DFT results

* amorphous indium gallium zinc oxide with an atomic ratio of In:Ga:Zn = 2:2:1, In atom (bonded to 4 O; 3.92 Å from the defect) at interstitial H (charge +1; as a hydroxyl; nearest metals In at 2.5 Å, In at 2.7 Å, In at 2.7 Å, In at 2.7 Å and Zn at 2.7 Å): HSE06 on r²SCAN geometries (remark: such values missed their lab check, which had only other elements; a learned potential made the glass; includes a lasting rearrangement of the glass) quadrupole coupling C_Q of ¹¹⁵In -342 MHz
* InGaZnO4 in the amorphous phase, In atom (bonded to 5 O at 2.02 to 2.40 Å), no defects, quench #8: r²SCAN (remark: such values missed their lab check, which had only other elements; a learned potential made the glass) quadrupole coupling C_Q of ¹¹⁵In 308 MHz, field-gradient asymmetry η 0.29